Computed values

Compound, Symmetry, System, observed, Theory, Remark, Formation energy per atom [eV/atom]
LuZn2SbO6, "R3, #146", -, -, WC, doubtful: it includes the strain energy of another functional's geometry, -2.01
Nb2Se, P4/nmm, -, -, rev-vdW-DF2, doubtful: it includes the strain energy of another functional's geometry, -0.52
KNaSrCaCl6, R3, -, -, rMS-RPBEl, doubtful: it includes the strain energy of another functional's geometry, -2.18
Ag-Ni-Cu-Sn compound AgNi8CuSn2, "P3m1, #156", -, -, r2SCAN+rVV10, -, 0.07
MgCd2Sn2Se5 (magnesium cadmium tin selenide), "R-3m, #166", -, -, PBEsol, -, -0.61
WC, P63/mmc, -, "WC (simple hexagonal metal sublattice, P-6m2): formation enthalpy -41 kJ/mol (298 K)", MACE-MPA-0 (machine-learned potential), -, -0.03
W-Fe-Ir compound WFeIr2, "P4/mmm, #123", -, -, RPA@PBEsol, doubtful: it includes the strain energy of another functional's geometry, -0.19
UGa, Cmmm, started as Cmmm, -, r²SCAN, doubtful, -0.02
Co-Pt-Fe compound Co3Pt2Fe3, "R-3m, #166", -, -, LDA, doubtful: it includes the strain energy of another functional's geometry, 0.14
SrPbW2Se8, I-4, -, -, r²SCAN, -, -0.62
FeZn2InN (iron zinc indium nitride), "P4/mmm, #123", -, -, PET-OMat-S (machine-learned potential), not the ground state, 0.31
Mg-Ti-Rh-Zn compound MgTiRh4Zn2, "P4/mmm, #123", -, -, SCAN, doubtful: it includes the strain energy of another functional's geometry, -0.71
Cr2CoGe (chromium cobalt germanide), "P4/mmm, #123", -, -, HSE06, -, 0.70
Pb2CdSnS4, P4mm, -, -, PBEsol, -, -0.49
Rh-Ir-In-Sn compound Rh2Ir4In7Sn, "Pm, #6", -, -, PBEsol, -, -0.05
VC, P63/mmc, started as wurtzite, VC (Fm-3m): formation enthalpy -0.52254 eV/atom (298 K), r²SCAN, -, -0.52
C5H4Cl2OS2, C2/c, -, -, SevenNet-0+D3(BJ) (machine-learned potential), -, -0.28
Hf4AuHgC2 (hafnium gold mercury carbide), "P-6m2, #187", -, -, WC, doubtful: it includes the strain energy of another functional's geometry, -0.72
NaAlSe2 (sodium aluminum selenide), "I-42d, #122", -, -, PBEsol, -, -1.00
Sr-Co-Hg-Ga compound SrCoHgGa2, "P4/mmm, #123", -, -, MACE-MPA-0 (machine-learned potential), -, -0.29
AgIrS2 (silver iridium sulfide), "P-3m1, #164", -, -, MACE-MPA-0+D3(BJ) (machine-learned potential), -, -0.22
Hf-Rh compound Hf2Rh3, "I4/mmm, #139", -, -, r²SCAN, -, -0.87
In3Ga2As2Sb3, "R3m, #160", -, -, LDA, doubtful: it includes the strain energy of another functional's geometry, -0.09
MgTi3N (magnesium titanium nitride), "Pm-3m, #221", -, -, HSE06, doubtful: it includes the strain energy of another functional's geometry, -0.74
MgCdS2 (magnesium cadmium sulfide), "P3m1, #156", -, -, RPA@r2SCAN, doubtful: it includes the strain energy of another functional's geometry, -1.32
CsIBr2, "P63/mmc, #194", -, -, r²SCAN, -, -1.22
In-Ni compound InNi5, "P-62m, #189", -, -, r²SCAN, doubtful: it includes the strain energy of another functional's geometry, 0.01
CsAsH, "C2/m, #12", -, -, r²SCAN, -, -0.41
InYAl, P-62m, -, -, mBEEF, doubtful: it includes the strain energy of another functional's geometry, -0.49
Ca-In compound Ca2In, "Cmcm, #63", -, -, MACE-MPA-0 (machine-learned potential), doubtful: it relaxed to a cell whose proportions differ from the given one's by over 8%, -0.31
Cu2CdGeTe4, "Ama2, #40", -, -, r²SCAN, -, -0.21
Sc-Al compound Sc5Al3, "I4/mcm, #140", -, -, GAM, -, -0.25